First-principles data

NbO5V(0 1 0) (space group Cm), 3.7 Å film | PBEsol | electron affinity 4.69 eV
silver chloride, thin (001)-oriented layer, about 11 Å thick, with Li for the outermost Ag | r2SCAN+rVV10 | electron affinity 2.93 eV
ordered Sn0.5Ge0.5Se, two-dimensional (2D) nanosheet | HSEsol (remark: doubtful) | electron affinity 3.72 eV
As2Ga3Sb(11-20) (space group P3m1), 4.1 Å film | PBEsol | electron affinity 3.82 eV
ordered In0.25Al0.75N(0 1 0) (space group Cm), 6.4 Å film | PBEsol | electron affinity 3.86 eV
KS2Sb(0 0 1) (space group C2/c), 11.9 Å film | PBE | electron affinity 3.31 eV
ordered GaP0.8As0.2(1 0 0) (space group Imm2), 7.9 Å film | HSE06@PBE | electron affinity 3.80 eV
AlAs3Ga2(0 1 0) (space group Imm2), 6.0 Å film | PBE+D3(BJ) | electron affinity 4.93 eV
brookite (titanium dioxide), (0 1 0) surface, 4.6 Å film | r2SCAN | electron affinity 4.71 eV [measured: TiO2 (phase not stated): electron affinity = 4 eV]
ordered Cd0.5Hg0.5S0.5Se0.5(11-20) (space group P3m1), 4.2 Å film | LDA | electron affinity 4.15 eV
molybdenum dioxide(0 0 1) (space group Fd-3m), 8.1 Å film | r2SCAN+rVV10 | electron affinity 4.16 eV
CdHgBeTe3 (space group P3m1), (11-20) surface, 6.7 Å film | HSE06@PBE | electron affinity 3.69 eV
MoSeTe (space group R3m), two-dimensional (2D) nanosheet, 1 layer | PBE+D3(BJ) (remark: doubtful) | electron affinity 4.10 eV
IPZn2 (space group R3m), two-dimensional (2D) nanosheet, 1 layer | HSE06@PBE (remark: doubtful) | electron affinity 2.91 eV
AlB3P4 (space group C2/m), sheet, 1 layer | r2SCAN | electron affinity 4.87 eV
cubic zinc telluride(1 1 0), 19.7 Å film | PBE | electron affinity 3.75 eV [measured: ZnTe (cubic, F-43m): electron affinity = 3.5 eV]
silica(0 1 0) (space group Pna2_1), 10.6 Å film | PBEsol | electron affinity 4.26 eV [measured: SiO2 (phase not stated): electron affinity = 0.9 eV]
TiSiO4 (space group Cmmm), (100) surface, 15.6 Å film | HSE06 | electron affinity 6.16 eV
ordered GeS0.5Se0.5 (space group Pmc2_1), two-dimensional (2D) nanosheet, 3 layers | HSE06@PBE (remark: doubtful) | electron affinity 3.25 eV
Si3C2Ge (space group C2), (100) surface, 10.2 Å film | PW91 | electron affinity 4.64 eV
InGaAlAs3 (space group Imm2), (010) surface, 4.1 Å film | PBEsol | electron affinity 3.89 eV
Hf2S6Zr, two-dimensional (2D) nanosheet | PBEsol | electron affinity 5.26 eV
cadmium oxide(0 0 1) (space group P4_2/mnm), 5.4 Å film | r2SCAN | electron affinity 4.83 eV
GaAlN2 (space group R3m), (11-20) surface, 7.9 Å film | LDA | electron affinity 4.02 eV